DFT-r2SCAN run on Zr2Cu3Ga4 [Cmce, #64] finished: imaginary part of the dielectric constant due to interband transitions at 0.5 eV = 70, imaginary part of the dielectric constant due to interband transitions at 0.75 eV = 58, imaginary part of the dielectric constant due to interband transitions at 1 eV = 43, imaginary part of the dielectric constant due to interband transitions at 1.25 eV = 28, imaginary part of the dielectric constant due to interband transitions at 1.5 eV = 24, imaginary part of the dielectric constant due to interband transitions at 2 eV = 18
DFT-r2SCAN run on Sc2MgRh2 [Immm] finished: calculated band gap = 0.00 eV
DFT-r2SCAN run on Mg3Zr12Ti [P4/mmm, #123] finished: wavelength of the dip in reflectivity = 450 nm, R_min at the reflectivity dip = 54 %
DFT-r2SCAN run on Zr2Pt2GaSb [I-42d] finished: Bader partial charge averaged over Zr sites = 1.78 e, Bader partial charge averaged over Pt sites = -1.80 e, Bader partial charge averaged over Ga sites = 0.17 e, Bader partial charge averaged over Sb sites = -0.11 e
DFT-r2SCAN run on LaGaOS2 [Pca21, #29] finished: Pugh ratio (K/G) = 1.65, vl = 4.81 km/s, sound velocity vT (shear mode) = 2.78 km/s, mean sound speed = 3.09 km/s, characteristic Debye temperature Θ = 338 K, amorphous limit of the lattice thermal conductivity = 0.78 W m⁻¹ K⁻¹
DFT-r2SCAN run on Ta12O29 [C2/m] finished: average Bader volume of Ta = 9.8 Å^3, average Bader volume of O = 15.1 Å^3
DFT-HSE06 run on C6H5ClIN [P212121, #19] finished: calculated minimum direct band gap = 4.03 eV, calculated SOC-corrected band gap = 4.00 eV, calculated smallest direct gap including spin–orbit coupling (SOC) = 4.02 eV
r²SCAN+rVV10 run on C10H10Cl4I2N2O2U [C2/m, #12] finished: n(N 2p) per atom summed over filled states = 3.4, centroid of the occupied N 2p PDOS (E_VBM = 0) = -6.88 eV, n(H 1s) per atom summed over filled states = 0.6, centroid of the occupied H 1s PDOS (E_VBM = 0) = -6.32 eV, n(U 6d) per atom summed over filled states = 1.8, centroid of the occupied U 6d PDOS (E_VBM = 0) = -2.90 eV